{"compound": "AlAs2GaIn2Sb2", "space_group": "#7", "system": "2/2 SL", "method": "GGA-PBEsol", "formation energy [eV per atom]": -0.17}
{"compound": "Co4FeMnNi2", "space_group": "#156", "system": "1/1 SL", "method": "GGA-PBEsol", "formation energy [eV per atom]": 0.02}
{"compound": "MnP-type palladium monogermanide", "space_group": "#62", "method": "revPBE", "remark": "doubtful: it includes the strain energy of another functional's geometry", "formation energy [eV per atom]": -0.43}
{"compound": "PdPtNi2Zn4", "space_group": "Pmmm", "system": "1 + 1 superlattice", "method": "GGA-PBE", "formation energy [eV per atom]": -0.39}
{"compound": "BiNi3SbSn2", "space_group": "#6", "system": "2/2 SL", "method": "PET-OMat-S (machine-learned potential)", "formation energy [eV per atom]": -0.15}
{"compound": "SnPbSSe", "space_group": "Pmn21", "system": "4 + 4 superlattice", "method": "LDA", "formation energy [eV per atom]": -0.48}
{"compound": "Cd2Se3Zn", "space_group": "#156", "method": "revPBE+D3(BJ)", "remark": "doubtful: it includes the strain energy of another functional's geometry", "formation energy [eV per atom]": -0.52}
{"compound": "NbSSe", "system": "sheet", "method": "LDA", "formation energy [eV per atom]": -0.98}
{"compound": "AlPS2Se2", "space_group": "#81", "method": "LDA", "remark": "doubtful: it includes the strain energy of another functional's geometry", "formation energy [eV per atom]": -0.51}
{"compound": "TaVNb2As2P2", "space_group": "Pmn21", "system": "2 + 2 superlattice", "method": "GGA-PBE", "formation energy [eV per atom]": -0.75}
{"compound": "GeHf2O8Si", "space_group": "#82", "method": "GGA-PBEsol", "formation energy [eV per atom]": -3.00}
{"compound": "BiCuInPd", "space_group": "#156", "method": "WC", "remark": "doubtful: it includes the strain energy of another functional's geometry", "formation energy [eV per atom]": -0.17}